We ran hybrid DFT (HSE06) on CrTa4Te4 in Pbam and found that its calculated Eg is 0.0 eV.
When Na2Pu2TiSe6 in C2/m is calculated with hybrid DFT (HSE06), the calculated Eg is 0.8 eV.
When Ba8Sb5I in I-4 is calculated with hybrid DFT (HSE06), the calculated Eg is 1.5 eV.
When C13H13OP in Pc is calculated with r2SCAN+rVV10, the calculated Eg is 3.9 eV.
We ran hybrid DFT (HSE06) on Ba3Ge6O12N2 in P-3 and found that its calculated Eg is 5.0 eV.
When KNaTlF5 in C2/c is calculated with DFT (r2SCAN), the calculated Eg is 3.9 eV.
When NaTcCl4 in P-1 is calculated with hybrid DFT (HSE06), the calculated Eg is 2.9 eV.
We ran hybrid DFT (HSE06) on CeCoCl6 in P-1 and found that its calculated Eg is 2.6 eV.
We ran hybrid DFT (HSE06) on TlUSeS2 in Pmmn and found that its calculated Eg is 0.5 eV.
When La4SbTeS2 in Imma is calculated with hybrid DFT (HSE06), the calculated Eg is 0.0 eV.
We ran DFT (r2SCAN) on CaAgAu2 in P4/mmm and found that its calculated Eg is 0.0 eV.
When BiRuF6 in R-3 is calculated with hybrid DFT (HSE06), the calculated Eg is 2.6 eV.